DFT (r2SCAN) predicts that W_Y (17-fold site) in tetragonal YSi3 (I4/mmm) (1 out of 8) has an a-axis lattice constant of 7.149 Å, a c-axis lattice parameter of 10.89 Å, an average distance from the impurity site to the 17 nearest atoms of 3.217 Å and a relative change in mean atomic volume of -1.500 %.
r²SCAN+SOC predicts that a tetragonal Zr2TiAu(110) slab (P4/mmm) (6.6 Å thick layer) (remark: doubtful: it includes the strain energy of another functional's geometry) has a surface energy γ of 1.67 J/m^2.